Simulation summary

[DFT (PBEsol)] (1 1 0)-oriented Ba3Pb5 surface in Cmcm, 14.0 Å thick: theoretical band gap = 0.00 eV
[DFT (PBEsol)] Ti2B3 in C2/c, Al_B center (site 3 of 3), on 1 of 30 sublattice sites: density of states within about 0.4 eV of the Fermi level = 0.338 states/eV per atom
[optB88-vdW] A15 Cr3Ir: density of states within about 0.4 eV of the Fermi level = 1.457 states/eV per atom
[PET-MAD-S 1.6 (machine-learned potential)] Ta2AuAl in I4/mmm (remark: without LO-TO splitting): highest zone-center phonon = 304 cm-1